compound, symmetry, case, method, remark, result
InGaZnO₄ (amorphous), -, "O vacancy (charge +1; the missing O was bonded to 2 Ga and 1 Zn; nearest metals Ga at 1.1 Å, Zn at 2.1 Å, Ga at 2.8 Å, Ga at 3.0 Å and Ga at 3.2 Å)", HSE06 on r2SCAN geometries, not checked against measurements; a learned potential made the glass; this form is never the stable one in HSE06, "standard deviation of the full EPR spectrum due to In, Ga and H hyperfine splittings 186.1 mT; residual In, Ga and H hyperfine-induced ESR width without the dominant nucleus (SD of the full spectrum about its centre) 3.1 mT; spin participation ratio (as a fraction of a cell of about 170 atoms) 0.020"
beta-Ga2O3, C2/m, "Mg on Ga's site next to a vacancy of O, in its lowest form at each charge", HSE06 hybrid DFT, not checked against measurements, "shift of the defect formation energy on -1.5% hydrostatic volume change, q = +1, Fermi level pinned at the valence band maximum 115 meV; shift of the defect formation energy on +1.5% hydrostatic volume change, q = +1, Fermi level pinned at the valence band maximum -126 meV; E_form(ε_biax = -2%) − E_form(ε_biax = 0), (001) plane, q = +1, EF = EV 91 meV; E_form(ε_biax = +2%) − E_form(ε_biax = 0), (001) plane, q = +1, EF = EV -104 meV; ΔE^f (q = +1, EF = Ev, σ ∥ [100], ε = -1%) -17 meV; ΔE^f (q = +1, EF = Ev, σ ∥ [100], ε = +1%) 12 meV"
reaction MoOCl₃(g) + SiH₄(g) → MoO(SiH₃)Cl₂(g) + HCl(g), -, -, ωB97X-D3(BJ), -, length of the new molybdenum–silicon bond in the first reaction product 2.50 Å; Mayer bond order of the new Mo-Si bond in the first product 0.99; partial atomic charge (Hirshfeld) on Mo in product 1 0.64 e; distance between the newly bonded H and Cl atoms in the second product 1.28 Å; Mayer bond order (MBO) of the newly formed H–Cl bond in the second product 0.99
wurtzite ZnO with Mg on 33.3% of the cation sites, -, "stress-free, one quasi-random Zn32Mg16O48 cell, single domain", HSE06 hybrid DFT, not checked against measurements, "piezoelectric stress constant e33 1.31 C/m²; piezoelectric stress constant e31 -0.59 C/m²; piezoelectric stress constant e15 -0.43 C/m²; piezoelectric modulus e31,f of a laterally clamped film -1.25 C/m²"
bond cleavage in gaseous SF₅Br⁻ yielding SF₅⁻ and a neutral Br atom, -, -, ωB97M-V//ωB97X-D3(BJ), not checked against measurements, 0 K dissociation energy 0.67 eV
a-In-Zn-O (cation ratio In:Zn = 1:3), -, "O atom (bonded to 2 In and 2 Zn at 1.92 to 2.18 Å) (the higher in coupling of 2 such), defect-free, quenched sample 1", HSE06 on r2SCAN geometries, such values missed their lab check; a learned potential made the glass, ¹⁷O C_Q 1.74 MHz
wurtzite Ga₀.₇₅Sc₀.₂₅N containing 4.17 at.% lutetium relative to total cations, -, "stress-free, one quasi-random Ga34Sc12Lu2N48 cell, uniform polarization reversal through the layered hexagonal structure", r2SCAN+rVV10, not checked against measurements, "transition-state energy for polarization switching, relative to the initial polar state 240.2 meV per formula unit; energy of the switched state relative to the initial state, with the dopant sites unchanged 3.8 meV per formula unit; spontaneous polarization Ps (half the switched charge along c) 118.2 μC cm⁻²"
cobalt diarsenide (CoAs₂), "Pnnm, no. 58", "r2SCAN structure, axes c < a < b", r2SCAN meta-GGA, -, Sharvin conductance per unit area through the (111) plane 0.414 ×10¹⁵ S/m²
adsorbed W(CO)₆ on 4H-SiC(0001):OH with every surface Si site bearing one OH, -, "coverage 1.02 per nm², intact", r2SCAN+rVV10, an idealized termination, "substrate deformation energy E_def,sub 0.01 eV; adsorbate deformation energy 0.02 eV; interaction energy of the deformed adsorbate and surface -0.44 eV; nonlocal dispersion component of E_ads -0.34 eV"
gaseous GeMe3(NCO), -, name: (isocyanato)trimethylgermane, binary-encounter-Bethe (BEB) theory on Hartree-Fock orbitals with an ωB97M-V threshold, not checked against measurements, "σ_ion (total, electron impact, 12 eV) 0.291 Å²; σ_ion (total, electron impact, 15 eV) 1.26 Å²; σ_ion (total, electron impact, 20 eV) 4.50 Å²; σ_ion (total, electron impact, 30 eV) 9.71 Å²; σ_ion (total, electron impact, 50 eV) 14.3 Å²; σ_ion (total, electron impact, 70 eV) 15.4 Å²"
zirconium(IV) carbide (ZrC), "Fm3̄m, no. 225", copper hopping between interstitial positions, HSE06 on r2SCAN geometries, not checked against measurements; a hybrid on so coarse a k-mesh is unreliable in a metal, 3D migration barrier 1.33 eV
"Gd,Ta-codoped polar orthorhombic HfO₂ (Pca2₁) with 6.25% Gd and 6.25% Ta on the cation sites", -, "stress-free, one quasi-random Hf28Gd2Ta2O64 cell, single domain, axis 1 the long one and 3 along the polarization as counted from fluorite", r2SCAN+rVV10, not checked against measurements, elastic constant C44 95 GPa; elastic constant C55 95 GPa; elastic constant C66 136 GPa